Simulation summary

According to GGA-PBEsol, calcium at the Σ9 (114)[1-10] symmetric tilt grain boundary in bcc molybdenum (one solute atom per 0.84 nm²) (remark: only its sign in r2SCAN was checked against measurements) has a solute-induced change in the work of separation per solute atom in the Rice-Wang model, solute staying where cleavage leaves it (negative = embrittling) of -1.65 eV.
At the RPBE level, Ge in the symmetric tilt Σ3(112)/[1-10] GB of fcc Ir (one solute atom per 0.72 nm²) (remark: only its sign in r2SCAN was checked against measurements) shows a solute-induced change in the work of separation per solute atom in the Rice-Wang model, solute staying where cleavage leaves it (negative = embrittling) of -1.54 eV.
At the r²SCAN level, B at the Σ17 (410) symmetric tilt grain boundary ([001] tilt axis) in fcc Cu (one solute atom per 0.79 nm²) (remark: only its sign was checked against measurements) shows an effect of solute on work of separation, per solute atom, Rice-Wang (positive = cohesion-enhancing, negative = embrittling), ground-state solute site on either fracture surface of 0.48 eV and a W_sep(segregated) − W_sep(clean), solute at the lowest-energy site on either fracture surface of 0.10 J m⁻².
At the RPBE level, hcp-Ru STGB (20-21)[1-210] with F solute (one solute atom per 0.72 nm²) (remark: only its sign in r2SCAN was checked against measurements) shows a solute-induced change in the work of separation per solute atom in the Rice-Wang model, solute staying where cleavage leaves it (negative = embrittling) of -2.96 eV.
At the GGA-PBEsol level, interstitial H at the metastable form of the coincidence interface of Si-terminated NiSi2(111) with O-terminated α-quartz SiO2(0001) (one solute atom per 0.88 nm², matched at 7:4 surface cells, rotated by 19.1°, SiO2 strained by 2.4% and 2.4%) (remark: the same calculation in r2SCAN missed its lab check; an idealized interface, with no sites tried inside the SiO2; the partner has distorted; the clean interface may be only metastable; may depend strongly on the coverage; the conductor would break within itself first; the fracture surfaces are metastable; the bare oxygen-rich face may have a lower form) shows a solute-induced change in the work of separation per solute atom in the Rice-Wang model, solute on the NiSi2 side after fracture (negative = embrittling) of -0.38 eV.
At the GGA-PBEsol level, W occupying Ru sites at the coincidence-lattice interface of RuAl(110) against N-terminated TiN(111) (one solute atom per 1.64 nm², matched at 13:21 surface cells, rotated by 11.3°, TiN strained by 1.7% and -1.2%) (remark: the same calculation in r2SCAN missed its lab check; an idealized interface, with no sites tried inside the TiN) shows a solute-induced change in the work of separation per solute atom in the Rice-Wang model, solute on the RuAl side after fracture (negative = embrittling) of 0.48 eV.
At the RPBE+D4 level, aluminum at the coincidence interface joining Mo(110) to a graphene bilayer (one solute atom per 1.12 nm², matched at 16:22 surface cells, rotated by 6.2°, graphene strained by -0.1% and -2.6%) (remark: the same calculation in r2SCAN missed its lab check; an idealized interface, with no sites tried inside the graphene; its dispersion energy is unsure; its electronic state is unsure) shows a change in work of separation per solute atom (Rice-Wang model, solute left on the graphene surface, negative for embrittlement) of 4.11 eV.
According to RPBE, Zn_Al at the Σ3 (112)[1-10] STGB in CsCl-type RhAl (one solute atom per 0.87 nm²) (remark: not checked against measurements) has an effect of solute on work of separation, per solute atom, Rice-Wang (positive = cohesion-enhancing, negative = embrittling), ground-state solute site on either fracture surface of -0.16 eV.
At the RPBE level, the Co-decorated coherent Ir(111)/Ru(0001) interface (one solute atom per 0.77 nm², matched at 1:1 surface cells, rotated by 0°, Ru strained by 0.5% and 0.5%) (remark: the same calculation in r2SCAN missed its lab check; an idealized interface, with no sites tried inside the Ru; the conductor would break within itself first) shows a change in Griffith work of interfacial separation per solute atom (Rice-Wang, negative if embrittling), solute on the ruthenium fracture surface of 0.75 eV.
At the r²SCAN level, Al in place of Ti at the coincidence-lattice heterointerface of C54 TiSi2(001) and body-centred cubic Ta(110) (one solute atom per 1.18 nm², matched at 6:15 surface cells, rotated by 10.7°, Ta strained by 1.6% and 0.2%, with a the shortest axis and c the longest) (remark: this method missed its lab check; an idealized interface, with no sites tried inside the Ta; the conductor would break within itself first) shows a change in Griffith work of interfacial separation per solute atom (Rice-Wang, negative if embrittling), solute on the tantalum fracture surface of -0.14 eV and an areal change in interface separation energy caused by the solute, solute left on the Ta surface of -0.02 J m⁻².
According to r²SCAN, Cl at the Σ17 (530)[001] symmetrical tilt grain boundary in body-centred cubic W (one solute atom per 0.88 nm²) (remark: only its sign was checked against measurements) has a solute-induced change in the work of separation per solute atom in the Rice-Wang model, solute staying where cleavage leaves it (negative = embrittling) of -4.44 eV and a W_sep(segregated) − W_sep(clean), as-cleaved solute position of -0.81 J m⁻².
At the GGA-PBEsol level, Mg at the Ru(0001)/Ta-terminated WC-type TaN(0001) coincidence interface (one solute atom per 1.01 nm², matched at 16:13 surface cells, rotated by 13.9°, TaN strained by 2.2% and 2.2%) (remark: the same calculation in r2SCAN missed its lab check; an idealized interface, with no sites tried inside the TaN; the conductor would break within itself first) shows a change in Griffith work of interfacial separation per solute atom (Rice-Wang, negative if embrittling), solute on the ruthenium fracture surface of -1.50 eV.
According to r²SCAN, Cu at a Si site of the coincidence interface joining the (110) face of tetragonal MoSi2 to the (0001) face of β-Si3N4 (one solute atom per 0.53 nm², matched at 3:1 surface cells, rotated by 29.9°, Si3N4 strained by 3.1% and 2.8%) (remark: this method missed its lab check; an idealized interface, with no sites tried inside the Si3N4; the fracture surfaces are metastable) has a solute-induced change in the work of separation per solute atom in the Rice-Wang model, solute on the MoSi2 side after fracture (negative = embrittling) of -1.00 eV and a change in work of separation per unit area, solute on the MoSi2 fracture surface of -0.30 J m⁻².
According to GGA-PBEsol, Mn substituting for Al at the coincidence interface of Al3Sc(111) with N-terminated WC-type TaN(0001) (one solute atom per 0.87 nm², matched at 1:4 surface cells, rotated by 0°, TaN strained by -1.6% and -1.6%) (remark: the same calculation in r2SCAN missed its lab check; an idealized interface, with no sites tried inside the TaN; the conductor would break within itself first; the fracture surfaces are metastable) has a solute-induced change in the work of separation per solute atom in the Rice-Wang model, solute on the TaN side after fracture (negative = embrittling) of -0.49 eV.
At the r²SCAN level, Co_Al at the Σ3 (111)[1-10] STGB in CsCl-type IrAl (one solute atom per 0.62 nm²) (remark: not checked against measurements; the fracture surfaces are metastable) shows a solute-induced change in the work of separation per solute atom in the Rice-Wang model, solute staying where cleavage leaves it (negative = embrittling) of 0.43 eV, a W_sep(segregated) − W_sep(clean), as-cleaved solute position of 0.11 J m⁻² and a free-surface segregation energy ΔE_seg^FS in IrAl, relative to the solute on a substitutional bulk site, with the solute where cleavage leaves it (negative = segregation favored) of 0.83 eV.
According to RPBE, Zr at the coincidence interface of Cu(001) with TiN(001) (one solute atom per 0.83 nm², matched at 13:9 surface cells, rotated by 33.7°, TiN strained by 1.5% and 1.5%) (remark: the same calculation in r2SCAN missed its lab check; an idealized interface, with no sites tried inside the TiN) has a change in Griffith work of interfacial separation per solute atom (Rice-Wang, negative if embrittling), solute on the copper fracture surface of 1.29 eV.
At the RPBE level, Al on the Ta site at the (11-21) twin boundary in WC-type TaN (one solute atom per 0.66 nm²) (remark: not checked against measurements) shows an effect of solute on work of separation, per solute atom, Rice-Wang (positive = cohesion-enhancing, negative = embrittling), ground-state solute site on either fracture surface of -2.23 eV.
According to GGA-PBEsol, rhodium at the coincidence-lattice interface of copper (111) with the (0001) face of β-phase Si3N4 (one solute atom per 0.50 nm², matched at 9:1 surface cells, rotated by 0°, Si3N4 strained by -0.3% and -0.3%) (remark: the same calculation in r2SCAN missed its lab check; an idealized interface, with no sites tried inside the Si3N4; the conductor would break within itself first; the fracture surfaces are metastable; includes a transfer of charge that parted faces wouldn't have) has a solute-induced change in the work of separation per solute atom in the Rice-Wang model, solute on the Si3N4 side after fracture (negative = embrittling) of 1.07 eV.
According to GGA-PBEsol, Ni substituting for Ti at the coherent interface of C54 TiSi2(001) with O-terminated α-quartz SiO2(0001) (one solute atom per 0.59 nm², matched at 1:1 surface cells, rotated by 0.1°, SiO2 strained by -2.9% and -3.4%, with a the shortest axis and c the longest) (remark: the same calculation in r2SCAN missed its lab check; an idealized interface, with no sites tried inside the SiO2; the conductor would break within itself first; the fracture surfaces are metastable; the bare oxygen-rich face may have a lower form) has a solute-induced change in the work of separation per solute atom in the Rice-Wang model, solute on the TiSi2 side after fracture (negative = embrittling) of -1.49 eV.
At the GGA-PBEsol level, In at the coincidence interface of Mo(110) with Ru(0001) (one solute atom per 1.05 nm², matched at 15:16 surface cells, rotated by 24.7°, Ru strained by 3% and 0.9%) (remark: the same calculation in r2SCAN missed its lab check; an idealized interface, with no sites tried inside the Ru) shows a change in Griffith work of interfacial separation per solute atom (Rice-Wang, negative if embrittling), solute on the molybdenum fracture surface of -1.72 eV.
At the r²SCAN level, W substituting for Ru at the RuAl(110)/Ta-terminated WC-type TaN(0001) coincidence interface (one solute atom per 1.51 nm², matched at 6:10 surface cells, rotated by 24.7°, TaN strained by 1.6% and -0.5%) (remark: this method missed its lab check; an idealized interface, with no sites tried inside the TaN; the host has moments that may be an artifact; the conductor would break within itself first) shows a solute-induced change in the work of separation per solute atom in the Rice-Wang model, solute on the TaN side after fracture (negative = embrittling) of 0.89 eV and a change in work of separation per unit area, solute on the TaN fracture surface of 0.09 J m⁻².
According to r²SCAN, Cu incorporated on the Si sublattice where Si-terminated CoSi2(111) meets Ti(0001) in a coincidence lattice (one solute atom per 0.86 nm², matched at 7:12 surface cells, rotated by 10.9°, Ti strained by -2.2% and -2.2%) (remark: this method missed its lab check; an idealized interface, with no sites tried inside the Ti; the partner has distorted; the host has moments that may be an artifact; the interface was relaxed in a higher electronic state; the conductor would break within itself first) has a change in Griffith work of interfacial separation per solute atom (Rice-Wang, negative if embrittling), solute on the titanium fracture surface of 0.38 eV and an areal change in interface separation energy caused by the solute, solute left on the Ti surface of 0.07 J m⁻².
According to GGA-PBEsol, phosphorus at the coincidence-lattice interface between the (0001) face of Ru and the (001) face of TiN (one solute atom per 1.01 nm², matched at 16:11 surface cells, rotated by 4.3°, TiN strained by 3.1% and -0.2%) (remark: the same calculation in r2SCAN missed its lab check; an idealized interface, with no sites tried inside the TiN) has a change in Griffith work of interfacial separation per solute atom (Rice-Wang, negative if embrittling), solute on the ruthenium fracture surface of -0.42 eV.
According to r²SCAN, Ru substituting for Si at the coincidence interface of C54 TiSi2(001) with Ru(0001) (one solute atom per 0.79 nm², matched at 1:3 surface cells, rotated by 29.9°, Ru strained by 2% and 1.4%, with a the shortest axis and c the longest) (remark: this method missed its lab check; an idealized interface, with no sites tried inside the Ru; the conductor would break within itself first) has a solute-induced change in the work of separation per solute atom in the Rice-Wang model, solute on the TiSi2 side after fracture (negative = embrittling) of -1.07 eV and a change in work of separation per unit area, solute on the TiSi2 fracture surface of -0.22 J m⁻².